Computed values

When a neutral native S interstitial (S_i) in WNbSSe3 (space group P3m1) (supercell size: 24 atoms, reference: pure elements) is calculated with PET-OMAD-S (machine-learned potential) (remark: doubtful: it includes the strain energy of another functional's geometry), the formation energy is 2.24 eV. We ran PET-OMat-S (machine-learned potential) on a neutral Pd vacancy in ThCr2Si2-type BaPd2As2 (space group I4/mmm) (25-atom cell, from the pure elements) and found that its formation energy is 0.71 eV. We ran LDA on a neutral N monovacancy (V_N) (site 2 of 6) in Al3Ga2ScN6 (space group Cm) (supercell size: 36 atoms, reference: pure elements) (remark: doubtful: it includes the strain energy of another functional's geometry) and found that its formation energy is 4.81 eV. We ran SevenNet-l3i5 (machine-learned potential) on a neutral Ge monovacancy (V_Ge) (site 3 of 5) in ordered Ge2.5Si0.5N4 (space group Pm) (supercell size: 28 atoms, reference: pure elements) and found that its formation energy is 8.98 eV.